IGZO (#10), point defect Hg_Ga, ordered cation arrangement, most stable geometry at each charge q
functional: HSE06
remark: not checked against measurements
ΔE_form at ε_vol = -1.5% (hydrostatic), q = -1, E_F at VBM: 206 meV
ΔE_form at ε_vol = +1.5% (hydrostatic), q = -1, E_F at VBM: -203 meV
change in defect formation energy at -2% biaxial strain in the (001) plane for charge state -1, with the Fermi level at the VBM: 318 meV
change in defect formation energy at +2% biaxial strain in the (001) plane for charge state -1, with the Fermi level at the VBM: -291 meV
formation energy relative to the unstrained crystal at -1% strain under [100] uniaxial stress, charge -1, Fermi energy at the valence band edge: 22 meV
formation energy relative to the unstrained crystal at +1% strain under [100] uniaxial stress, charge -1, Fermi energy at the valence band edge: -23 meV